At the PBEsol level, the band of the O-H stretch of hydrogen-bonded OH bonded to Hf and Si (one mode per cell) at the reacting site before the step O-H* + O-HfI3* → (O)2HfI2* + HI (earlier: HfI4 binds at O-H and loses I as HI) on a-SiO2 terminated by OH at an areal density of 4.1 nm⁻² (cell area 1.5 nm²) (remark: such values missed their lab check in r2SCAN+rVV10; one small patch, and a learned potential made the glass) shows a harmonic wavenumber of 3275 cm-1.